## CsSbO3 in #12
PBE0 results
static dielectric constant: 10.7

## MgSi10C10 in R3m
GGA-PBEsol results
formation energy: -0.23 eV/atom

## Sc2Zr3Pt3 in #193
r²SCAN results
calculated band gap: 0.00 eV

## Cs2HgCd4SnSe8 in #15, temperature: 300
Boltzmann equation in r2SCAN+rVV10 results
mean width of the phonons, as a share of their frequency, in r2SCAN with dispersion forces at 300 K: 8.1 %

## LiPtCrO4 in #91
r2SCAN+U results
net magnetic moment: 0.00 μB/atom

## CuPd3O4 in #58
r2SCAN+U results
energy above competing phases: 3 meV/atom

## In2Mo2O7 in #82
r2SCAN+U results
bulk modulus: 143 GPa

## AgScV2Te4 in #160
r²SCAN results
shear modulus: 20 GPa
Young's modulus: 55 GPa

## MnFeSi3 in P-4c2
r²SCAN results
largest atomic moment: 2.04 μB
magnetisation: 0.19 T
size of the spin polarisation at Fermi level: 100 %
lead of parallel spins over the best other order: 36 meV per magnetic atom

## Hf5BN4 in #87
r²SCAN results
shear modulus: 181 GPa
Young's modulus: 439 GPa

## Pt2InSbSe2 in #4, (001) surface
r²SCAN results
surface energy: 0.46 J/m2

## Mg2InSbTe2 in P63mc, (10-10) surface
r2SCAN+rVV10 results
surface energy: 0.55 J/m2

## Cs6Ni3As2P4 in Cmcm
DD-RSH-CAM with spin-orbit coupling results
calculated band gap: 2.17 eV

## TiTa3C2N2 in #166
r²SCAN results
formation energy: -1.09 eV/atom

## Mg3Si2O5(OH)4 in #157
r2SCAN+rVV10 results
lattice thermal conductivity in its best direction at 300 K by the Boltzmann equation in r2SCAN: 20.22 W/(m K)

## Mn3Nb6O11 in #164
r2SCAN+U results
bulk modulus: 195 GPa